First-principles data

| Compound | Case | Method | Remark | Result |
|---|---|---|---|---|
| Hf₀.₅Zr₀.₅O₂ with the monoclinic P21/c structure and 9.38% cationic substitution by Ge | zero pressure, one Zr₁₅Hf₁₄Ge₃O₆₄ SQS | DFT (PBEsol) | - | one third of the trace of the static dielectric tensor at fixed strain 19.4; lowest principal clamped static permittivity ε^S 16.5; intermediate principal value of the clamped static dielectric tensor 19.8; largest principal static εr at constant strain 21.9 |
| In-Zn-O in the amorphous phase (In:Zn at. ratio 1:1) | O atom (bonded to 2 In and 1 Zn; 3.03 Å from the defect) at interstitial H (charge -1; as H on metal; nearest metals In at 1.8 Å, Zn at 2.3 Å, Zn at 2.6 Å, Zn at 2.7 Å and In at 3.2 Å) | DFT (r2SCAN) | not checked against measurements; a learned potential made the glass; usually not the lowest form at this charge; without the cell's charged background, about 0.2 eV higher per unit of positive charge; with the core hole its sign may differ | ΔEB(O 1s, initial state) with respect to the pristine-film O average -0.29 eV; initial-state ΔBE(O 1s) vs. the same atom without the defect 0.06 eV |
| amorphous oxide with a metal composition of In:Ga:Zn = 1:3:2 | H atom (neighbours Ga at 1.69 Å (which has 4 O), Zn at 1.85 Å (4 O), Zn at 1.87 Å (5 O); nearest O at 2.23 and 2.33 Å) at an O vacancy holding one H (charge -1; as H on metal; the missing O was bonded to 1 Ga and 3 Zn; nearest metals Ga at 1.6 Å, Zn at 1.6 Å, Ga at 2.0 Å, Ga at 3.2 Å and Ga at 3.3 Å) | DFT (r2SCAN) | such values missed their lab check, which had only other elements; a learned potential made the glass; it may ionize in a larger cell; metals trap two of the electrons, and in HSE06 such forms are almost never as stable as charge +1 | C_Q(²H) -0.039 MHz; EFG asymmetry parameter η 0.57 |
| substitutional Cl on the O site in amorphous In-Zn-O (In:Zn = 2:1) | O site, first-shell In at 2.05, 2.10, 2.20 and 2.34 Å in the undefected cell | HISS | a learned potential made the glass; not checked against measurements; one site in one model; includes a lasting rearrangement of the glass | reaction energy Er for occupying the vacant O site from ½Cl₂ (charge state going from 0 to +1, electron chemical potential at the CBM, negative if downhill) -2.37 eV; reaction energy Er for occupying the vacant O site from ½Cl₂ (charge state going from +2 to +1, electron chemical potential at the CBM, negative if downhill) -1.04 eV |
| rutile TiO2 with 2 Ga for Ti and 1 O vacancy in 8 formula units | lowest arrangement found, (101) film clamped to the lattice of RuO2, space group P1 | r2SCAN+rVV10 | not checked against measurements; for one orientation of the dopants | energy of the strained cell relative to the stress-free cell 13.0 meV per formula unit; mean in-plane stress (positive for tension) -4.4 GPa; basal-parameter misfit strain imposed on the film plane (+ tensile, − compressive) -2.50 %; in-plane strain ε∥ applied via c (> 0 for tension) 4.45 % |
| NaCl-type GaN with 4.17% Ca and 2.08% Nb substitution on the cation sublattice | zero pressure, one Ga₄₅Ca₂NbN₄₈ SQS | DFT-LDA | the same calculation in r2SCAN+rVV10 missed its lab check | energy referenced to the wurtzite polymorph 747.7 meV per formula unit |
| antipolar Pbca-Hf₀.₅Zr₀.₅O₂ with 6.25% of the host cations replaced by gadolinium and 1.56% of the oxygen sites left vacant to compensate | on a (001) polar-phase template at -2% epitaxial strain, in its own energetically favored orientation, one Hf₁₅Zr₁₅Gd₂O₆₃ quasirandom configuration | r2SCAN+rVV10 | not checked against measurements | ΔE relative to the polar Pca2_1 film -42.4 meV per formula unit |
| CCHCHC* → 2 CHC* on Ni(111) | - | r2SCAN+rVV10//rev-vdW-DF2 | the same calculation in rev-vdW-DF2 missed its lab check | transition-state energy relative to the adsorbed reactant 1.32 eV |